Calculated properties

| compound | case | method | result |
|---|---|---|---|
| gaseous La(OAc)3 | - | PBE0-D3(BJ) | d(La-O), centre to ligand 2.435 Å; IAO partial charge of the central La atom 1.50 e; Bader partial charge on the La centre 2.29 e |
| gaseous LaOF⁺ | doublet, cation of: fluorooxolanthanum | ωB97X-D3(BJ) | d(La–O) 2.153 Å; d(La–F) 2.057 Å; F–La–O angle 110 ° |
| gaseous La(OMe)⁺ | doublet, cation of: methoxolanthanum | ωB97X-D3(BJ) | d(La–O) 2.058 Å |
| gaseous La(OMe) | name: methoxolanthanum | ωB97X-D3(BJ) | d(La–O) 2.082 Å |